DFT results

1. Fe(VO)2(PO4)2 (P21/c): r2SCAN+U m*_h,b 29 m₀
2. CsAgCdCl4 (P21/m): r2SCAN+rVV10 m*_h,b 0.87 m₀
3. MgZn3Se4 (I-42m): r2SCAN ab-plane hole mass 0.80 m₀, c-axis hole effective mass 0.80 m₀
4. KLaZrO4 (P-421m): r2SCAN ab-plane hole mass 9.8 m₀
5. UO2(NO3)2·6H2O (Cmc21): r2SCAN+rVV10 c-axis hole effective mass 23 m₀, m*_h,b 50 m₀
6. NiAlAm3S7 (P63): r2SCAN ab-plane hole mass 9.8 m₀, c-axis hole effective mass 6.2 m₀
7. CeAuSn (P63mc): r2SCAN ab-plane hole mass 0.19 m₀, c-axis hole effective mass 0.92 m₀
8. CeSF (cerium fluorosulfide) (P4/nmm): r2SCAN ab-plane hole mass 2.0 m₀
9. TcCl3 (technetium trichloride) (R-3m): r2SCAN+rVV10 ab-plane hole mass 21 m₀
10. Ba2AcSbO6 (C2/m): r2SCAN c-axis hole effective mass 3.2 m₀, m_h* normal to the bc plane 5.4 m₀, m*_h,b 5.5 m₀
11. Sr3Ca2Bi4 (P21/c): r2SCAN+rVV10 m_h at 10° to [100] 0.31 m₀, hole effective mass at 10° from the normal to the ab plane 0.92 m₀, m*_h,b 1.3 m₀
12. Rb5O2Cl (I4/mcm): r2SCAN+rVV10 ab-plane hole mass 4.0 m₀
13. AgRhSe2 (C2/m): r2SCAN m_h at 8° to [100] 0.67 m₀, m*_h,b 0.74 m₀, hole effective mass at 8° from the normal to the ab plane 1.6 m₀
14. GaTeSe2 (P1): r2SCAN+rVV10 hole effective mass along the a axis 0.50 m₀, hole effective mass at 4° from the b axis 2.3 m₀, hole effective mass at 4° from the normal to the ab plane 7.1 m₀
15. Zr6CCl14 (Cmce): r2SCAN hole effective mass along the a axis 1.7 m₀, c-axis hole effective mass 2.2 m₀, m*_h,b 14 m₀
16. Zn3AsIBr2 (Pm): r2SCAN+rVV10 m*_h,b 0.16 m₀, effective hole mass along a direction tilted 2° from the c axis 1.7 m₀, hole effective mass at 2° from the a* axis 2.9 m₀